DFT results

BaAg3Ga in I4mm; HSE06; average DOS within approximately ±0.2 eV of the Fermi level: 0.402 states/eV per atom
Nb5Mo in Cmmm, uniaxially strained by -3.6% along [010], zero transverse strain; r²SCAN+SOC; average DOS within approximately ±0.2 eV of the Fermi level: 1.139 states/eV per atom
NbNi in P4/nmm; r2SCAN; average DOS within approximately ±0.2 eV of the Fermi level: 0.677 states/eV per atom; mean Fermi speed: 3.685 10⁵ m/s
cubic BaFeO3 in Pm-3m, pressurized to 6 GPa; r2SCAN; average DOS within approximately ±0.2 eV of the Fermi level: 0.141 states/eV per atom; spin polarisation near the Fermi level: 44.68 %; largest atomic spin magnetic moment: 3.349 μB
AuRh3 in P-6m2, fixed IrRh3 cell; HSE06; average DOS within approximately ±0.2 eV of the Fermi level: 1.185 states/eV per atom; mean Fermi speed: 3.970 10⁵ m/s
NbRuRhAl in P4mm; HSE06; average DOS within approximately ±0.2 eV of the Fermi level: 0.451 states/eV per atom; mean Fermi speed: 5.240 10⁵ m/s
CaPdAlSi2 in I-4m2; mBEEF; average DOS within approximately ±0.2 eV of the Fermi level: 0.211 states/eV per atom
BiInSb2S6 in Imm2; HSE06; average DOS within approximately ±0.2 eV of the Fermi level: 0.282 states/eV per atom